First-principles data

Crystal  Space group  Case  Method  Remark  Result
4H-SiC  P63mc  S on C's site next to interstitial F, 4H polytype, charge -1, on the C site with 4 Si at 1.88 to 1.90 Å, atom: S with 4 Si at 2.20 to 2.30 Å and 1 F at 2.32 Å, part of the defect  PBEsol ΔSCF on r2SCAN geometries  such values missed their lab check, which had only other elements  ΔE_B(S 2p) relative to S_C (q = +2) -1.88 eV
wurtzite GaN  -  pair made of Ga-site Mg and Ga-site B, charge 0, spin 1/2, about C1 symmetry, nucleus: Ga with 4 N at 1.92 to 1.94 Å, 1.93 Å from the atom with the most spin  r2SCAN on HSE06 geometries  the isotropic part lacks core polarization; in a test radical the isotropic part was over 25% off the all-electron value  Fermi contact term for ⁶⁹Ga -108 MHz; axial hyperfine coupling constant b of ⁶⁹Ga (with A∥ = a + 2b) -0.82 MHz
the aqueous cleavage of the Al-O bond of Al(OH)2(H2O)-OAl(OH)2(H2O) (a cluster model of Al2O3) by H2O2 (keeping its O-O bond)  -  3 further explicit waters, etchant at 1 mol/L, a path on which the metal first binds the new group  r2SCAN-D4/SMD//B3LYP-D4  this method missed its lab check; the metal has fewer neighbors than in many solids, so may react far more easily than its film; the metal may hold too few waters; ωB97M-V's barriers on metals are below measured ones; forms with a further bridge, which can be much lower, were left out  free energy of activation ΔG_act (25 °C, max. rise from reactants or any prior minimum) 43.8 kJ mol⁻¹; decadic logarithm of the Eyring–Polanyi rate per bond in s⁻¹ at 25 °C with etchant at 1 mol dm⁻³ 5.1
2H-AlN  -  pair made of Al-site Ge and Al-site Be, charge -1, spin 1/2, about Cs symmetry, nucleus: N with 1 Be at 1.79 Å, 2 Al at 1.89 Å and 1 Ge at 1.95 Å, 1.95 Å from the atom with the most spin  r2SCAN on HSE06 geometries  this charge is never the stable one; in a test radical the isotropic part was over 25% off the all-electron value  a_iso(¹⁴N) 60.6 MHz; axial part b of the ¹⁴N hyperfine interaction (A∥ = a_iso + 2b) 6.82 MHz
amorphous indium gallium oxide with an atomic In:Ga ratio of 1:2  -  O atom (neighbours Ga at 1.81 Å (which has 4 O), In at 2.08 Å (5 O), In at 2.26 Å (5 O); 2.54 Å from the defect) at an O vacancy (charge 0; the missing O was bonded to 2 In and 1 Ga; nearest metals Ga at 1.5 Å, In at 1.8 Å, In at 2.3 Å, Ga at 3.4 Å and Ga at 3.4 Å), broadening = 1 eV, energy calibrated to expt. ZnO peak  LAK with a full core hole on r2SCAN geometries  such values missed their lab check; a learned potential made the glass  oxygen K-edge XAS onset (0.25 Mb cross-section threshold) 530.86 eV; E_centroid (O K-edge XAS, 528–548 eV) 538.12 eV; O K-edge XAS peak position (1st of 3 peaks) 534.1 eV; E_peak (O K-edge XAS, 2nd of 3 peaks) 536.5 eV; O K-edge XANES peak position (peak 3 of 3) 540.1 eV
α-cristobalite SiO2(101) with OSiMe3 and OH coverages of 2.4 and 2.4 nm⁻²  -  C atom (bonded to 3 H and Al) of intact adsorbed AlMeCl2, adsorbate coverage of 0.61 per nm²  r2SCAN ΔSCF on r2SCAN+rVV10 geometries  its lab check passed, but had no case like this; one of several forms of this termination  BE(C 1s) relative to E_vac of the surface prior to adsorption (single-line experimental calibration) 288.32 eV
isolated graphene monolayer  -  one impact of a neutral 15 eV Ar atom, incident along the surface normal, impact point 0.1 Å from the centre of the widest gap among the topmost atoms, path 1.32 Å from one top C and 1.36 Å from another top C, substrate at 0 K  r2SCAN molecular dynamics  one trajectory, not a mean  final kinetic energy of the remaining atoms after 142 fs 7.78 eV; net potential energy gained by the end of the 142 fs simulation 5.12 eV; energy dissipated by the damping representing the surrounding solid by the end of the 142 fs run 0.64 eV
Si2Cl6* → 2 SiCl3* reaction on silicon-terminated NbSi2(10-12) carrying a 3.3 nm⁻² N(CH3)2 precoverage  -  lateral cell area: 1.53 nm²  harmonic transition-state theory on r2SCAN+rVV10//rev-vdW-DF2  the same calculation in rev-vdW-DF2 missed its lab check on clean surfaces' barriers; an adsorbed state may be short-lived; the surface itself rearranges; the layer rearranges into a higher form than its reference, and a lower one may exist; the search may have missed a lower arrangement of the layer; a lower path, on which other bonds change too, may exist; only an estimate, as no saddle converged; may be too fast, as any rise to the separated fragments isn't counted  log10(k_f/s⁻¹) at 200 °C -9.2; log10(k_f/s⁻¹) at 300 °C -5.7; log10(k_f/s⁻¹) at 400 °C -3.2
zincite (ZnO)  -  Zn-site Ir, energetically preferred configuration in each charge state  HSE  not checked against measurements  algebraically smallest eigenvalue of P_ij, the elastic dipole tensor, in the +3 charge state with E_F at the valence-band edge (positive if the crystal expands) 11.8 eV; intermediate principal value of the force dipole tensor (elastic dipole, positive for dilation of the crystal) in the +3 charge state, E_F at the valence band top 18.6 eV; highest elastic dipole principal value for the defect with charge +3, Fermi level at the top of the valence band (expansion positive) 18.6 eV
reaction Rh(CH2CHCHCH2)(Cp)* → Rh(Cp)* + CH2CHCHCH2* on Rh(211) precovered with 7.9 NH per nm²  -  lateral cell area: 1.78 nm²  rev-vdW-DF2  this method missed its lab check on clean surfaces' barriers  activation energy (E_a) relative to the adsorbed reactant state 0.64 eV; transition-state energy referenced to the vapour-phase reactant -0.32 eV
bare β-Mo2N(001)  -  etch step *NH + HCl(g) → Cl (on 2 Mo) + *NH-H (HCl splitting its H-Cl bond; once the site has reacted with 1 HCl), 1.44 nm² cell  r2SCAN+rVV10  not checked against measurements; a barrierless path may exist; a higher saddle may lie on the way; a lower path may exist; r2SCAN+rVV10's magnetism here may be an artefact; the saddle covers only a later part of the step; the surface is metastable, as it has a lower form  ΔE‡ relative to the initial state 1.32 eV; E_TS relative to the separated reactants -1.16 eV
InP  F-43m, no. 216  ordered alloy with N substituting for 1 of 8 P atoms, neutral In8P7N supercell, space group F-43m, uniaxial tension along [111], all other stress components relaxed  r²SCAN  -  separation of the indium–nitrogen neighbours most extended by the load at 0% applied tensile strain 2.284 Å; separation of the indium–nitrogen neighbours most extended by the load at 1% applied tensile strain 2.300 Å; separation of the indium–nitrogen neighbours most extended by the load at 2.5% applied tensile strain 2.320 Å; separation of the indium–nitrogen neighbours most extended by the load at 5% applied tensile strain 2.356 Å; separation of the indium–nitrogen neighbours most extended by the load at 7.5% applied tensile strain 2.430 Å; separation of the indium–nitrogen neighbours most extended by the load at 8.8% applied tensile strain 2.504 Å
zinc blende GaAs  F-43m, no. 216  Ga-site Pt, charge -2, spin 1/2, about Cs symmetry, nucleus: Ga with 4 As at 2.43 to 2.47 Å, 3.84 Å from the atom with the most spin, mean of 2 alike  HSE  the isotropic part lacks core polarization  Fermi contact term for ⁶⁹Ga 126 MHz; axial hyperfine coupling constant b of ⁶⁹Ga (with A∥ = a + 2b) 5.32 MHz
amorphous gallium zinc oxide with an atomic Ga:Zn ratio of 5:1  -  O atom (neighbours Ga at 1.86 Å (which has 4 O), Ga at 1.89 Å (4 O), Ga at 1.98 Å (4 O); 1.81 Å from the defect) at an O vacancy (charge +2; the missing O was bonded to 3 Ga; nearest metals Ga at 1.8 Å, Ga at 2.4 Å, Ga at 2.6 Å, Ga at 2.9 Å and Ga at 3.3 Å), broadening = 1 eV, energy calibrated to expt. ZnO peak  r2SCAN with half a core hole  such values missed their lab check; a learned potential made the glass; includes a lasting rearrangement of the glass  oxygen K-edge XAS onset (0.25 Mb cross-section threshold) 532.90 eV; E_centroid (O K-edge XAS, 528–548 eV) 539.12 eV; O K-edge XAS peak position (1st of 3 peaks) 535.3 eV; E_peak (O K-edge XAS, 2nd of 3 peaks) 539.4 eV; O K-edge XANES peak position (peak 3 of 3) 544.3 eV
hydroxylated monoclinic HfO2(-111), with 2.3 terminal OH and 2.3 bridging OH per nm²  -  C atom (bonded to 3 H and N; one of 2 alike) of intact adsorbed SiH3(NMe2), coverage 0.76 per nm²  HSE06 ΔSCF on r2SCAN+rVV10 geometries  not checked against measurements  core-level C 1s binding-energy shift (relative to C bonded to 3 H and N in gaseous SiH3(NMe2)) -1.64 eV
CH on the Al/Rh-terminated (110) surface of RhAl at an initial Al(CH3) coverage of 5.9 nm⁻²  -  lateral cell area: 1.01 nm²  RPBE//rev-vdW-DF2  the same calculation in rev-vdW-DF2 missed its lab check on clean surfaces; an adsorbed state may be short-lived  formation energy referenced to gas-phase CH4 and H2 3.08 eV; adsorption energy penalty vs. the clean surface (positive = weaker binding) 0.90 eV
O_N in the vicinity of the SiO2/Si3N4 heterointerface  -  3-coordinated site (all Si) in amorphous Si3N4, 0.4 Å away from interface 2  r²SCAN  one site in one model; shallow levels aren't counted  lowest-formation-energy charge state across the whole amorphous Si3N4 band gap 1 e
bare (110) face of RuAl  -  C atom (bonded to O and 2 C, and to Ru of the surface; one of 2 alike) of intact adsorbed hexafluoroacetylacetone (enol), adsorbate coverage of 1.00 per nm²  RPBE ΔSCF on r2SCAN+rVV10 geometries  not checked against measurements  core-level C 1s binding-energy shift (relative to C bonded to O and 2 C in gaseous Hhfac, a mean over 2 such atoms, after adding the adsorbate-free surface's work function) -3.73 eV
amorphous indium zinc oxide with an atomic In:Zn ratio of 2:1  -  Zn atom (bonded to 4 O; 3.96 Å from the defect) at an O vacancy (charge +2; the missing O was bonded to 3 In; nearest metals In at 2.0 Å, In at 2.5 Å, In at 3.4 Å, In at 3.5 Å and In at 3.7 Å)  r²SCAN  not checked against measurements; a learned potential made the glass; without the cell's charged background, about 0.2 eV higher per unit of positive charge; with the core hole its sign may differ  ΔE_B(Zn 1s, initial state) with respect to the pristine-film Zn average 0.20 eV; initial-state chemical shift of the Zn 1s XPS binding energy from the same atom's defect-free value 0.21 eV
reaction Ir(EtCp)(chd)* → Ir(cyclo[CH2CHCHCHCHCH])(EtCp)* + H* on Ir(211) precovered with 7.7 O per nm²  -  1.82 nm² cell, chd: 1,3-cyclohexadiene  r2SCAN+rVV10//rev-vdW-DF2  the same calculation in rev-vdW-DF2 missed its lab check on clean surfaces' barriers; a lower path may have been missed  transition-state energy referenced to the vapour-phase reactant -3.20 eV
Mo3Al  Pm-3n, no. 223  Al-site Sc, chemical potentials bounded by the elemental phases or spontaneous vacancy formation, competing compounds not considered  r²SCAN  not checked against measurements  heat of solution of bulk scandium at the Mo-rich limit 0.83 eV; heat of solution of bulk scandium at the Al-rich limit 1.86 eV
RhSi  Pnma, no. 62  Rh-site Ti  r²SCAN  -  net Bader charge of titanium 1.41 e; magnetic moment on the Ti atom 0 Bohr magnetons; relaxation volume 4.3 Å³; nearest Ti–Si separation 2.52 Å; nearest Ti–Rh separation 2.72 Å
cubic BAs  F-43m  Pd on B's site  DD-RSH-CAM  unreliable, as a larger cell changes the relaxation energy greatly  lattice relaxation energy for hole capture by the -1 charge state 0.15 eV; average phonon energy for hole capture in charge state -1 46 meV
(110) surface of germanium with one H atop every top-layer Ge atom  -  etch step Br2(g) → Br (held as an anion, near the surface but with no covalent bond to it) + Br (on the site's own Ge and its neighbour Ge), with the surface's Ge-Ge parted (the first reaction of Br2 near the Ge-Ge back bond of (*Ge)(*GeH)2GeBr), A = 1.36 nm² per surface cell  transition-state theory on r2SCAN+rVV10  this method missed its lab check on barriers; a lower path may exist; another bond may react more easily  log10 of the rate of passing over the activation barrier in s⁻¹ per available site, gas reactant at 1 Torr, 25 °C -5.5; log10 of the rate of passing over the activation barrier in s⁻¹ per available site, gas reactant at 1 Torr, 250 °C -2.3; log10 of the rate of passing over the activation barrier in s⁻¹ per available site, gas reactant at 1 Torr, 600 °C -0.4; log10 of the first-order rate constant in s⁻¹ for reaction of the adsorbed reactant at 25 °C -0.8; log10 of the first-order rate constant in s⁻¹ for reaction of the adsorbed reactant at 250 °C 4.9; log10 of the first-order rate constant in s⁻¹ for reaction of the adsorbed reactant at 600 °C 7.9
O-atom transfer Ir(CH2CHCH2)(CO)2(g) + N2O(g) → IrO(CH2CHCH2)(CO)2(g) + N2(g)  -  -  ωB97M-V//ωB97X-D3(BJ)  -  Eckart transmission coefficient for the highest-energy transition state at 100 °C 1.4; Eckart transmission coefficient for the highest-energy transition state at 200 °C 1.2; Eckart transmission coefficient for the highest-energy transition state at 300 °C 1.2; Eckart transmission coefficient for the highest-energy transition state at 400 °C 1.1
diffusion of the pair of substitutional Mo and a vacancy on Ti sites along the (131) twin boundary in C54 TiSi2  -  with a the shortest axis and c the longest  r²SCAN  not checked against measurements; a path might leave an antisite behind; may depend on the cell's width; a lower path may exist  migration barrier in the plane, perpendicular to [10-1] 5.03 eV; excess migration barrier over bulk for the easiest direction -0.60 eV; migration barrier in the easiest direction minus the bulk's, plus the segregation energy -1.71 eV
Al(CH3CH(CH2)CH3)2(iPr-amd) adsorbed on Al-terminated NiAl(100)  -  iPr-amd: N,N'-diisopropylacetamidinate  rev-vdW-DF2  -  shortest bond from adsorbate Al to surface Al 2.69 Å; nearest-neighbour C_ads–Al_surf distance 2.14 Å; nearest-neighbour N_ads–Al_surf distance 2.02 Å; longest Al-C bond length in the adsorbate 2.12 Å; longest intra-adsorbate C-C bond length 1.56 Å; longest C-N bond length in the adsorbate 1.55 Å
the reaction SiH2I2* → SiH2I* + I* on Ni/Si-terminated NiSi(111) precovered with 2.6 PF3 per nm²  -  1.16 nm² cell  harmonic transition-state theory on RPBE//rev-vdW-DF2  the layer rearranges into a higher form than its reference, and a lower one may exist; any barrier to entering the layer is left out  log10 of the reactive sticking coefficient at 300 °C, neglecting site blocking by the layer -15.6
gaseous SeCl(OEt)  -  name: chloro(ethoxo)selenium  binary-encounter-Bethe (BEB) theory on Hartree-Fock orbitals with an ωB97M-V threshold  this method missed its lab check  peak total electron-impact ionisation cross-section 13.4 Å²
ordered Ga0.75Al0.25P  P-43m, no. 215  Ga-site Au, ordered compound, μ_i set to the pure elements  HSE  not checked against measurements  midgap formation energy 2.38 eV; equilibrium charge state for a mid-gap Fermi level -1 e; E_f(q = +1, E_F = E_VBM) 2.76 eV; E_f(q = 0, E_F = E_VBM) 2.84 eV; E_f(q = -1, E_F = E_VBM) 3.52 eV; E_f(q = -2, E_F = E_VBM) 4.71 eV
SnCl2···SiCl3 pre-reaction complex for gas-phase abstraction leading to SnCl + SiCl4  -  spin doublet  ωB97X-D3(BJ)  -  molar entropy at 298 K and 1 bar referenced to the isolated reactants -160.4 J/(mol K); Sn–Si distance for the extra bond between the two reactants 2.58 Å; MBO of the extra Sn–Si bond between the two reactants 0.82; Hirshfeld partial charge summed over the first reactant's atoms -0.04 e; spin density summed over the first reactant's atoms 0.76
dimerized Si0.5Ge0.5(100)-(2×1) with all dimer atoms singly capped by chlorine  -  etch step (*Si)2(*SiCl)GeCl + H(g) → (*Si)(*SiCl)GeHCl + *Si• (H• breaking the Ge-Si back bond, from the Ge side), Ge centre, initial bonds to Cl/Si/Si/Si of 2.16/2.40/2.41/2.46 Å, 2.41 Å bond ruptured, surface supercell of 1.22 nm²  HSE06-D3(BJ)//r2SCAN+rVV10  not checked against measurements; one random arrangement of the alloy  reaction energy from separated reactants to product -0.74 eV